{"formula": "PdNiGeSi", "sg": "P21", "case": "point defect Pt_Ni, 1 out of 8", "xc": "PET-OMat-S (machine-learned potential)", "ΔE_sub [eV]": -0.26}
{"formula": "Y2PCl3", "sg": "P4/mmm", "case": "point defect Si_P, 1 out of 4", "xc": "DFT-PBEsol", "ΔE_sub [eV]": 1.90}
{"formula": "Ga2Al2As3Sb", "sg": "C2", "case": "point defect Si_As (site 1 of 2), 1 out of 12", "xc": "PET-OMat-S+D3(BJ) (machine-learned potential)", "ΔE_sub [eV]": 1.29}
{"formula": "HfFe2", "sg": "Fd-3m", "case": "point defect Zr_Hf, 1 out of 8", "xc": "DFT-PBE", "remark": "doubtful: it includes the strain energy of another functional's geometry", "ΔE_sub [eV]": 0.16}
{"formula": "rhombohedral Al4C3", "case": "point defect P_C (5-fold site), 1-in-12 doping, with +1.5% equibiaxial strain parallel to (0001)", "xc": "AM05", "remark": "doubtful: it includes the strain energy of another functional's geometry", "ΔE_sub [eV]": 1.45}
{"formula": "GeSi4", "sg": "C2/m", "case": "Bi substituting for Ge, 1 in 6", "xc": "PET-OMat-S (machine-learned potential)", "ΔE_sub [eV]": 1.67}
{"formula": "TiMoS2Te2", "sg": "P3m1", "case": "point defect Ga_Ti, 1 out of 4", "xc": "DFT (LDA)", "remark": "doubtful: it includes the strain energy of another functional's geometry", "ΔE_sub [eV]": 2.32}
{"formula": "TaTe2", "sg": "P63/mmc", "case": "point defect As_Te, 1 out of 16", "xc": "SevenNet-0 (machine-learned potential)", "remark": "doubtful: it includes the strain energy of another functional's geometry", "ΔE_sub [eV]": 0.16}
{"formula": "TaSnSe4", "sg": "P-3m1", "case": "point defect In_Ta, 1 out of 4", "xc": "PBE+D3(BJ)", "ΔE_sub [eV]": 1.01}
{"formula": "Zn2InAl3O8", "sg": "P1", "case": "point defect N_O (site 1 of 8), 1 out of 16", "xc": "DFT-PBEsol", "ΔE_sub [eV]": 4.96}
{"formula": "Ge2STe", "sg": "Cm", "case": "point defect In_Ge (site 4 of 4), 1 out of 16", "xc": "RPBE", "remark": "doubtful: it includes the strain energy of another functional's geometry", "ΔE_sub [eV]": 0.01}
{"formula": "C15 CaIr2", "sg": "Fd-3m", "case": "Ni substituting for Ir, 1 in 16", "xc": "PET-OMat-S (machine-learned potential)", "ΔE_sub [eV]": 0.17}
{"formula": "LuNbSe4", "sg": "P-6m2", "case": "point defect Mo_Nb, 1-in-4 doping, with -1% equibiaxial strain parallel to (0001)", "xc": "MACE-MPA-0 (machine-learned potential)", "remark": "doubtful: it includes the strain energy of another functional's geometry", "ΔE_sub [eV]": 0.59}
{"formula": "In3GaSe2S2", "sg": "P3m1", "case": "point defect Te_Se (site 1 of 2), 1 out of 8", "xc": "DFT (LDA)", "remark": "doubtful: it includes the strain energy of another functional's geometry", "ΔE_sub [eV]": 0.66}
{"formula": "HfSn3O8", "sg": "P2/m", "case": "point defect In_Sn (site 2 of 2), 1 out of 6", "xc": "PET-MAD-S 1.6 (machine-learned potential)", "ΔE_sub [eV]": 2.15}
{"formula": "Mo4S4SeTe3", "sg": "Cm", "case": "V substituting for Mo (next to 4 S and 2 Se), 1 in 8", "xc": "PET-OMat-S+D3(BJ) (machine-learned potential)", "ΔE_sub [eV]": -0.26}